Within CCSD(T)//ωB97X-D3(BJ), gaseous SiCl(NMe2) (name: chloro(dimethylamido)silicon) (remark: not checked against measurements) is found to have an IP_vert of 9.11 eV, an ionization energy (adiabatic) of 8.60 eV, an EA (adiabatic) of 0.19 eV and a negative-ion vertical detachment energy of 1.13 eV.

polar o-Hf0.75Zr0.25O2 with 3.12% of the cations replaced by Ba and 1.56% of the O sites left vacant as compensation (stress-free, one quasi-random Hf23Zr8BaO63 cell) was studied in hybrid DFT (HSE06), where its mean static k value at fixed strain equals 22.2, its clamped static relative permittivity along a (long axis) equals 19.7, its b-axis static k value at fixed strain equals 23.2 and its εcc(0) at fixed strain, c being the polar axis equals 23.5.